{"formula": "Re6Fe6AlGa3", "sg": "Fmm2", "xc": "DFT-PBEsol", "total magnetic moment per atom [μB/atom]": 0.71}
{"formula": "CsCl-type uranium antimonide", "case": "(110) face, 13.0 Å thick", "xc": "PBEsol+SOC", "total magnetic moment per atom [μB/atom]": 1.30}
{"formula": "Ti₆NiAs₂", "case": "(10-10)-oriented slab, ca. 12 Å thick, in the ordered crystal's own setting, outermost Ti sites occupied by Hf", "xc": "DFT-PBEsol", "remark": "doubtful", "total magnetic moment per atom [μB/atom]": 0.11}
{"formula": "TiIn", "case": "(001) film, about 10 Å thick ({10-10} on the underlying hexagonal axes), with Ga for the outermost In", "xc": "DFT-HSE06", "total magnetic moment per atom [μB/atom]": 0.75}
{"formula": "Sr₂Ag₂NiO₂Se₂", "sg": "I4/mmm", "case": "(100) face, 7.9 Å thick", "xc": "DFT-HSE06", "total magnetic moment per atom [μB/atom]": 0.11}
{"formula": "Zr₂MnRh", "sg": "P4/mmm", "case": "(110) face, 9.0 Å thick", "xc": "DFT-PBEsol", "total magnetic moment per atom [μB/atom]": 0.26}
{"formula": "Hf₂Mn₃Fe", "case": "(10-10)-oriented slab, ca. 12 Å thick, in the ordered crystal's own setting, outermost Mn sites occupied by Co", "xc": "BLYP", "total magnetic moment per atom [μB/atom]": 0.55}
{"formula": "CoPtZn₂", "sg": "Fm-3m", "case": "(110) face, 6.2 Å thick", "xc": "DFT-PBEsol", "total magnetic moment per atom [μB/atom]": 0.26}
{"formula": "Mn₂GeSe₄", "sg": "I-42m", "case": "(101) face, 5.1 Å thick", "xc": "DFT (LDA)", "remark": "not the ground state", "total magnetic moment per atom [μB/atom]": 1.41}
{"formula": "Mn₃Al₂B₂", "sg": "Cmmm", "case": "(100) face, 5.7 Å thick", "xc": "mTASK", "remark": "doubtful: the cells may differ in a second way, such as a distortion that only some of them made, so their differences needn't come from the stated change", "total magnetic moment per atom [μB/atom]": 1.31}
{"formula": "FeRhNi₂", "sg": "I4/mmm", "case": "(100) face, 8.9 Å thick", "xc": "DFT-PBEsol", "total magnetic moment per atom [μB/atom]": 1.27}
{"formula": "americium phosphide", "sg": "Fm-3m", "case": "(110) face, 10.0 Å thick", "xc": "DFT-r2SCAN", "total magnetic moment per atom [μB/atom]": 3.00}